Simulation summary

Task: estimate the r²SCANh result for SrMg2Al2N4 [Cm].
Answer: V/N 12.2 Å³/atom

Q: What does r²SCAN give for hexagonal In<sub>2</sub>TeSe [P-6m2, No. 187]?
A: The E<sub>form</sub> is -0.56 eV atom⁻¹.

Task: estimate the r²SCAN result for a (111) slab of monoclinic intermetallic NbW<sub>4</sub> [C2/m, No. 12].
Answer: γ<sub>surf</sub> 3.28 J m-2

Task: estimate the r²SCAN result for tetragonal Ag<sub>2</sub>BeSiTe<sub>4</sub> [I-42m, No. 121] (gap: HSE06, wavelength: 589, thickness: 500).
Answer: calculated Kane parameter E<sub>p</sub> for the transition across the lowest direct bandgap 2.09 eV

Task: estimate the r²SCAN result for ThHg6 [P4/mmm].
Answer: E<sub>form</sub> -0.17 eV atom⁻¹

Q: What does r²SCAN with independent particles and HSE06's gap give for AlGeO3 [P-31m] (gap: HSE06, wavelength: 171, thickness: 500)?
A: The spread of the absorption onset energy E<sub>onset</sub> between polarisations is 0.81 eV, the α at λ = 171 nm is 45.33 per μm, the theoretical maximum solar cell efficiency for a film 500 nm thick is 0.0 %, the independent-particle electronic dielectric constant is 3.18 and the ν<sub>d</sub> is 42.5.

Q: What does r²SCAN give for orthorhombic intermetallic Mg<sub>6</sub>Rh<sub>5</sub>Cu [Immm, No. 71]?
A: The net magnetic moment μ is 0.00 μ_B/atom.

Q: What does r²SCAN+rVV10 give for the (110) surface of chalcopyrite LiInTe2 [I-42d]?
A: The VBM depth below vacuum is 5.84 eV.